r²SCAN+rVV10 run on trigonal Sn₂Zr₂S₇Se in No. 156 finished: V/N = 23 Å3/atom